Computed values

We ran MS0 on 1T-Te2Zr (+4.5% uniaxial strain along [1-100], other dimensions held) and found that its N(E) within ~0.2 eV of E_F is 0.195 states/eV per atom and its ⟨v_F⟩ is 3.472 10⁵ m/s.